Calculated properties

We ran r2SCAN on orthorhombic NiGe(010) in Pnma (3.5-Å-thick slab) and found that its density of states within about 0.4 eV of the Fermi energy is 0.633 states/eV per atom.
We ran PBEsol on a neutral titanium vacancy defect (Vac_Ti) (site 3 of 3) in HfTi5N6 in P-3m1 (48-atom simulation cell) and found that its density of states within about 0.4 eV of the Fermi energy is 0.359 states/eV per atom.
When ruthenium at the iridium position (Ru_Ir) in Cr3Ir in Pm-3n (12.5% Ru-doped) is calculated with r2SCAN+rVV10, the density of states within about 0.4 eV of the Fermi energy is 1.306 states/eV per atom.
We ran rev-vdW-DF2 on WAsBr in Pm and found that its density of states within about 0.4 eV of the Fermi energy is 0.457 states/eV per atom.
We ran PBEsol on TiAlO3 in R3c and found that its density of states within about 0.4 eV of the Fermi energy is 0.497 states/eV per atom, its near-E_F spin polarization is 91.69 %, its max. atomic spin moment m_s is 0.876 μ_B and its enthalpy of mixing ΔH_mix from the R-3c end members Al2O3 and Ti2O3 is 140.6 meV atom⁻¹.
We ran r2SCAN on HfTaZrN3 in P3m1 and found that its density of states within about 0.4 eV of the Fermi energy is 0.338 states/eV per atom.
We ran r2SCAN on the neutral carbon interstitial (C_i) in HfTa2Nb3N6 in Pm (24-atom simulation cell) and found that its density of states within about 0.4 eV of the Fermi energy is 0.221 states/eV per atom.
When NbSe2 in P63/mmc is calculated with revTPSS (remark: doubtful), the density of states within about 0.4 eV of the Fermi energy is 0.690 states/eV per atom.
We ran r2SCAN on CaMg4Y in P-6m2 and found that its density of states within about 0.4 eV of the Fermi energy is 0.716 states/eV per atom.
When a neutral titanium vacancy defect (Vac_Ti) in Hf2ZrTiN4 in C2/m (32-atom simulation cell) is calculated with r2SCAN, the density of states within about 0.4 eV of the Fermi energy is 0.298 states/eV per atom.
When Ta substituting for Mo in NbMoS4 in P-6m2 (1 in 4) is calculated with optB88-vdW (remark: doubtful), the density of states within about 0.4 eV of the Fermi energy is 0.481 states/eV per atom.
When Nb2CN in P3m1 is calculated with r2SCAN+rVV10, the density of states within about 0.4 eV of the Fermi energy is 0.587 states/eV per atom.
We ran PBEsol on Sr3CrN3 in P63/m and found that its density of states within about 0.4 eV of the Fermi energy is 0.329 states/eV per atom.
When Hf2Ti3MoN6 in Cm is calculated with PBEsol+SOC, the density of states within about 0.4 eV of the Fermi energy is 0.409 states/eV per atom.
We ran LAK on tungsten at the molybdenum position (W_Mo) in TaNbMo2Al12 in Pmmm (substituted fraction x = 1/4) (remark: doubtful: the cells may differ in a second way, such as a distortion that only some of them made, so their differences needn't come from the stated change) and found that its density of states within about 0.4 eV of the Fermi energy is 0.241 states/eV per atom.
We ran rev-vdW-DF2 on a neutral tellurium vacancy defect (Vac_Te) (next to 3 Mo) in MoTaTe4 in P-6m2 (24-atom simulation cell) and found that its density of states within about 0.4 eV of the Fermi energy is 0.590 states/eV per atom.